entrance complex for the MoOF$_3$ + HF abstraction channel of the gas-phase H + MoOF$_4$ reaction, 2S+1 = 2 by r2SCAN-D4//ωB97X-D3(BJ) (remark: not checked against measurements) => enthalpy change from the free reactants at 298 K 0.6 kJ/mol
prereaction complex for gas-phase formation of Pt(SiH2Cl)Cl3(CO) from PtCl2(CO) and SiH2Cl2 by oxidative addition (OA), spin singlet by PBE0-D3(BJ)//ωB97X-D3(BJ) (remark: not checked against measurements) => enthalpy change from the free reactants at 298 K -85.8 kJ/mol
reactant complex of the gas-phase protolysis IrCp(CO)2 + HCOOH → Ir(HCOO)(CO)2 + CpH, singlet state by PW6B95-D3(BJ)//ωB97X-D3(BJ) (remark: not checked against measurements) => enthalpy change from the free reactants at 298 K -30.3 kJ/mol
product complex of the gas-phase protolysis Ni(acac)2 + HCl → Ni(acac)Cl + Hacac, triplet; Hacac: acetylacetone (enol), acac: acetylacetonate by r2SCAN-D4//ωB97X-D3(BJ) (remark: not checked against measurements; a ground state's spin is unsure) => enthalpy change from the free reactants at 298 K -61.2 kJ/mol
reactant-side complex (gas-phase insertion, Ta(CH$_3$)$_3$Cl$_2$ + SiH$_2$ → Ta(SiH$_2$Cl)(CH$_3$)$_3$Cl), singlet state by r2SCAN-D4//ωB97X-D3(BJ) (remark: not checked against measurements) => enthalpy change from the free reactants at 298 K -80.4 kJ/mol
the reactant complex of the gas-phase reaction Mo(MeCp)(CO)(NO) + Si(OH)2(OSiH3)2 → MoH(OSi(OH)(OSiH3)2)(MeCp)(CO)(NO), singlet; second reactant: a molecular model of a geminal silanol; surface modeled: silica by ωB97M-V//ωB97X-D3(BJ) (remark: not checked against measurements) => enthalpy change from the free reactants at 298 K -160.6 kJ/mol
post-reaction complex of the ligand exchange ScBr$_3$ + AlI$_3$ → ScBr$_2$I + AlBrI$_2$ in the gas phase, singlet state by PBE0-D3(BJ)//ωB97X-D3(BJ) (remark: not checked against measurements) => enthalpy change from the free reactants at 298 K -151.9 kJ/mol
product complex of the gas-phase ligand exchange TiCl4 + Al(N(CH3)2)3 → Ti(N(CH3)2)Cl3 + Al(N(CH3)2)2Cl, singlet state by PBE0-D3(BJ)//ωB97X-D3(BJ) (remark: not checked against measurements) => enthalpy change from the free reactants at 298 K -204.7 kJ/mol
intermediate in the gas-phase ligand-exchange reaction Ta(CH$_3$)$_3$Cl$_2$ + BH$_3$ → TaH(CH$_3$)$_2$Cl$_2$ + BH$_2$CH$_3$, singlet, with both the reactant and the product bonds by ωB97M-V//ωB97X-D3(BJ) (remark: not checked against measurements) => enthalpy change from the free reactants at 298 K -73.9 kJ/mol
the reactant complex of the gas-phase abstraction Ru(EtCp)(dmpd) + CH3 → Ru(cyclo[C(CH2CH2)CHCHCHCH])(dmpd) + CH4, doublet; dmpd: 2,4-dimethylpentadienyl by r2SCAN-D4//ωB97X-D3(BJ) (remark: not checked against measurements) => enthalpy change from the free reactants at 298 K -27.7 kJ/mol
initial complex formed between AlF$_3$ and HI in the gas phase before protolytic cleavage to AlF$_2$I and HF, singlet state by PW6B95-D3(BJ)//ωB97X-D3(BJ) (remark: not checked against measurements) => enthalpy change from the free reactants at 298 K -44.8 kJ/mol
reactant complex of the gas-phase ligand exchange Ir(acac)(CO)2 + AlCl3 → IrCl(CO)2 + Al(acac)Cl2, singlet; acac: acetylacetonate by PBE0-D3(BJ)//ωB97X-D3(BJ) (remark: not checked against measurements) => enthalpy change from the free reactants at 298 K -102.3 kJ/mol